Calculated properties

transition-state theory on PBE0-D3(BJ) gives the gas-phase reaction MoCl4 + NH3 → MoCl3(NH2) + HCl (remark: not checked against measurements; the barrier from the reactants' complex may be much higher) a log10(k′/s⁻¹), with k′ the pseudo-first-order rate constant at 100 Pa co-reactant and 200 °C of -2.2, a log10(k′/s⁻¹), with k′ the pseudo-first-order rate constant at 100 Pa co-reactant and 300 °C of -1.2 and a log10(k′/s⁻¹), with k′ the pseudo-first-order rate constant at 100 Pa co-reactant and 400 °C of -0.4.
transition-state theory on r2SCAN-D4//PBE0-D3(BJ) gives the gas-phase reaction Al(NMe2)3 + NH3 → Al(NH2)(NMe2)2 + HNMe2 (remark: not checked against measurements; the saddle lies below the separated products; the reactants first form a complex; the barrier from the reactants' complex may be much higher) a log10(k′/s⁻¹), with k′ the pseudo-first-order rate constant at 100 Pa co-reactant and 200 °C of 6.9, a log10(k′/s⁻¹), with k′ the pseudo-first-order rate constant at 100 Pa co-reactant and 300 °C of 6.2 and a log10(k′/s⁻¹), with k′ the pseudo-first-order rate constant at 100 Pa co-reactant and 400 °C of 5.7.
transition-state theory on CCSD(T)//PBE0-D3(BJ) predicts that the gas-phase reaction Si(NCO)4 + NH3 → Si(NCO)3(NH2) + HNCO (remark: not checked against measurements; the barrier from the reactants' complex may be much higher) has a log10(k′/s⁻¹), with k′ the pseudo-first-order rate constant at 100 Pa co-reactant and 200 °C of -9.5, a log10(k′/s⁻¹), with k′ the pseudo-first-order rate constant at 100 Pa co-reactant and 300 °C of -7.5 and a log10(k′/s⁻¹), with k′ the pseudo-first-order rate constant at 100 Pa co-reactant and 400 °C of -6.1.
transition-state theory on r2SCAN-D4//PBE0-D3(BJ) predicts that the gas-phase reaction AlH3 + H2S → AlH2(SH) + H2 (remark: not checked against measurements; the barrier from the reactants' complex may be much higher) has a log10(k′/s⁻¹), with k′ the pseudo-first-order rate constant at 100 Pa co-reactant and 200 °C of 6.3, a log10(k′/s⁻¹), with k′ the pseudo-first-order rate constant at 100 Pa co-reactant and 300 °C of 5.9 and a log10(k′/s⁻¹), with k′ the pseudo-first-order rate constant at 100 Pa co-reactant and 400 °C of 5.6.
transition-state theory on CCSD(T)//PBE0-D3(BJ) gives the gas-phase reaction SiH2I2 + HF → SiH2FI + HI (remark: not checked against measurements; the barrier from the reactants' complex may be much higher) a log10(k′/s⁻¹), with k′ the pseudo-first-order rate constant at 100 Pa co-reactant and 200 °C of -9.2, a log10(k′/s⁻¹), with k′ the pseudo-first-order rate constant at 100 Pa co-reactant and 300 °C of -7.0 and a log10(k′/s⁻¹), with k′ the pseudo-first-order rate constant at 100 Pa co-reactant and 400 °C of -5.5.
transition-state theory on ωB97M(2)//PBE0-D3(BJ) predicts that the gas-phase reaction Hf(OtBu)4 + HF → HfF(OtBu)3 + tBuOH (remark: not checked against measurements; the saddle lies below the separated products; the reactants first form a complex; the barrier from the reactants' complex may be much higher) has a log10(k′/s⁻¹), with k′ the pseudo-first-order rate constant at 100 Pa co-reactant and 200 °C of 5.4, a log10(k′/s⁻¹), with k′ the pseudo-first-order rate constant at 100 Pa co-reactant and 300 °C of 4.6 and a log10(k′/s⁻¹), with k′ the pseudo-first-order rate constant at 100 Pa co-reactant and 400 °C of 4.0.
transition-state theory on PBE0-D3(BJ) gives the gas-phase reaction Ge(OEt)4 + NH3 → Ge(NH2)(OEt)3 + EtOH (remark: not checked against measurements; the barrier from the reactants' complex may be much higher) a log10(k′/s⁻¹), with k′ the pseudo-first-order rate constant at 100 Pa co-reactant and 200 °C of -5.3, a log10(k′/s⁻¹), with k′ the pseudo-first-order rate constant at 100 Pa co-reactant and 300 °C of -4.0 and a log10(k′/s⁻¹), with k′ the pseudo-first-order rate constant at 100 Pa co-reactant and 400 °C of -3.1.
transition-state theory on ωB97M-V//PBE0-D3(BJ) predicts that the gas-phase reaction PH3 + NH3 → PH2(NH2) + H2 (remark: not checked against measurements; the barrier from the reactants' complex may be much higher) has a log10(k′/s⁻¹), with k′ the pseudo-first-order rate constant at 100 Pa co-reactant and 200 °C of -25.7, a log10(k′/s⁻¹), with k′ the pseudo-first-order rate constant at 100 Pa co-reactant and 300 °C of -20.6 and a log10(k′/s⁻¹), with k′ the pseudo-first-order rate constant at 100 Pa co-reactant and 400 °C of -17.0.
transition-state theory on CCSD(T)//PBE0-D3(BJ) gives the gas-phase reaction SiH(NMe2)3 + H2O → SiH(NMe2)2(OH) + HNMe2 (remark: not checked against measurements; the barrier from the reactants' complex may be much higher) a log10(k′/s⁻¹), with k′ the pseudo-first-order rate constant at 100 Pa co-reactant and 200 °C of -6.2, a log10(k′/s⁻¹), with k′ the pseudo-first-order rate constant at 100 Pa co-reactant and 300 °C of -4.8 and a log10(k′/s⁻¹), with k′ the pseudo-first-order rate constant at 100 Pa co-reactant and 400 °C of -3.8.
transition-state theory on r2SCAN-D4//PBE0-D3(BJ) predicts that the gas-phase reaction Nb(OEt)5 + SiH4 → NbH(OEt)4 + SiH3(OEt) (remark: not checked against measurements; the saddle lies below the separated products; a lower saddle may have been missed) has a log10(k′/s⁻¹), with k′ the pseudo-first-order rate constant at 100 Pa co-reactant and 200 °C of -1.5, a log10(k′/s⁻¹), with k′ the pseudo-first-order rate constant at 100 Pa co-reactant and 300 °C of -0.9 and a log10(k′/s⁻¹), with k′ the pseudo-first-order rate constant at 100 Pa co-reactant and 400 °C of -0.5.
transition-state theory on CCSD(T)//PBE0-D3(BJ) gives the gas-phase reaction B(NEt2)3 + H2S → B(NEt2)2(SH) + HNEt2 (remark: not checked against measurements; the barrier from the reactants' complex may be much higher) a log10(k′/s⁻¹), with k′ the pseudo-first-order rate constant at 100 Pa co-reactant and 200 °C of -6.3, a log10(k′/s⁻¹), with k′ the pseudo-first-order rate constant at 100 Pa co-reactant and 300 °C of -4.7 and a log10(k′/s⁻¹), with k′ the pseudo-first-order rate constant at 100 Pa co-reactant and 400 °C of -3.6.
transition-state theory on ωB97M(2)//PBE0-D3(BJ) gives the gas-phase reaction Sc(OEt)3 + H2O → Sc(OH)(OEt)2 + EtOH (remark: not checked against measurements; the saddle lies below the separated products; the reactants first form a complex; the barrier from the reactants' complex may be much higher) a log10(k′/s⁻¹), with k′ the pseudo-first-order rate constant at 100 Pa co-reactant and 400 °C of 6.4.
transition-state theory on PBE0-D3(BJ) predicts that the gas-phase reaction SiMe3(NEt2) + HF → SiMe3F + HNEt2 (remark: not checked against measurements; the barrier from the reactants' complex may be much higher) has a log10(k′/s⁻¹), with k′ the pseudo-first-order rate constant at 100 Pa co-reactant and 200 °C of 0.2, a log10(k′/s⁻¹), with k′ the pseudo-first-order rate constant at 100 Pa co-reactant and 300 °C of 0.5 and a log10(k′/s⁻¹), with k′ the pseudo-first-order rate constant at 100 Pa co-reactant and 400 °C of 0.7.
transition-state theory on ωB97M(2)//PBE0-D3(BJ) predicts that the gas-phase reaction SiMe3(NMe2) + H2O → SiMe2(NMe2)(OH) + CH4 (remark: not checked against measurements; the barrier from the reactants' complex may be much higher) has a log10(k′/s⁻¹), with k′ the pseudo-first-order rate constant at 100 Pa co-reactant and 200 °C of -19.6, a log10(k′/s⁻¹), with k′ the pseudo-first-order rate constant at 100 Pa co-reactant and 300 °C of -15.9 and a log10(k′/s⁻¹), with k′ the pseudo-first-order rate constant at 100 Pa co-reactant and 400 °C of -13.2.
transition-state theory on CCSD(T)//PBE0-D3(BJ) predicts that the gas-phase reaction TiMe4 + H2O → TiMe3(OH) + CH4 (remark: not checked against measurements; the barrier from the reactants' complex may be much higher) has a log10(k′/s⁻¹), with k′ the pseudo-first-order rate constant at 100 Pa co-reactant and 200 °C of 1.3, a log10(k′/s⁻¹), with k′ the pseudo-first-order rate constant at 100 Pa co-reactant and 300 °C of 1.5 and a log10(k′/s⁻¹), with k′ the pseudo-first-order rate constant at 100 Pa co-reactant and 400 °C of 1.8.
transition-state theory on ωB97M-V//PBE0-D3(BJ) predicts that the gas-phase reaction VOCl3 + H2O → VOCl2(OH) + HCl (remark: not checked against measurements; the barrier from the reactants' complex may be much higher) has a log10(k′/s⁻¹), with k′ the pseudo-first-order rate constant at 100 Pa co-reactant and 200 °C of -3.9, a log10(k′/s⁻¹), with k′ the pseudo-first-order rate constant at 100 Pa co-reactant and 300 °C of -2.7 and a log10(k′/s⁻¹), with k′ the pseudo-first-order rate constant at 100 Pa co-reactant and 400 °C of -1.8.